Crystal  Space group  lab value  Functional  Result
Zr5FeAu2  I4/mcm  -  r2SCAN meta-GGA  ρ_calc 9.42 g/cm3; ΔE vs. competing phases 8 meV per atom; cohesive energy of the solid 5.37 eV per atom; DOS at the Fermi level 0.84 per eV per atom
rhombohedral Bi2Se3  R-3m  density 7.4 g/cm³ (trigonal)  r²SCAN+D4  ρ_calc 7.41 g/cm3; ΔE vs. competing phases -73 meV per atom
RuSi3  I4/mmm  -  r2SCAN meta-GGA  ρ_calc 4.67 g/cm3; ΔE vs. competing phases 338 meV per atom; cohesive energy of the solid 5.16 eV per atom; DOS at the Fermi level 0.32 per eV per atom
Sc3Ru4Zn5  P-3m1  -  r2SCAN meta-GGA  ρ_calc 7.90 g/cm3; ΔE vs. competing phases 129 meV per atom; cohesive energy of the solid 4.01 eV per atom; DOS at the Fermi level 0.72 per eV per atom